Simulation summary

missing oxygen atom in an amorphous InGaZnO₄ network quenched at 270 K/ps (mean over samples) was studied in HSE06 (relaxed in HSE06) + transition-state theory with r²SCAN prefactors (remark: a learned potential made the glass; not checked against measurements), where its log10 of the defect's diffusivity in cm²/s (at 100 °C, Fermi level at the conduction band minimum, with trapping at charge 0) equals -21.8, its log10 of the defect's diffusivity in cm²/s (at 200 °C, Fermi level at the conduction band minimum, with trapping at charge 0) equals -17.4, its log10 of the defect's diffusivity in cm²/s (at 300 °C, Fermi level at the conduction band minimum, with trapping at charge 0) equals -14.5 and its log10 of the defect's diffusivity in cm²/s (at 400 °C, Fermi level at the conduction band minimum, with trapping at charge 0) equals -12.5.